DFT results

| compound | space group | method | volume of the solid at the calculated melting point from ab initio molecular dynamics [Å^3/atom] |
|---|---|---|---|
| Mg1 Zn4 Zr3 | #139 | ab initio molecular dynamics (r2SCAN, at a learned potential's melting point) | 18.75 |